Li<sub>2</sub>ZrF<sub>6</sub> in P4<sub>2</sub>/mnm
functional: r2SCAN
static k value: 9

AgScS<sub>2</sub> in R3m
functional: r2SCAN+rVV10
remark: without LO-TO splitting
highest optical phonon frequency at Γ: 374 cm^-1